DFT results

| compound | space group | system | functional | calculated band gap [eV] |
|---|---|---|---|---|
| AgIrF7 | #74 | - | r2SCAN | 0.00 |
| NaSi2BO6 | #5 | - | HSE06 | 7.37 |
| Ca2GeSiN4 | #82 | - | an optimally tuned hybrid with spin-orbit coupling | 5.48 |
| PbLaO2Cl | #63 | - | HSE06 | 4.03 |
| LuTiTaO6 | #33 | start: r²SCAN | GW (G₀W₀@r2SCAN) | 5.70 |
| Mg(CN)2 | #164 | - | HSE06 | 5.50 |
| RbTaTeO6 | Imma | - | an optimally tuned hybrid with spin-orbit coupling | 4.92 |
| MgNi | #221 | - | r2SCAN | 0.00 |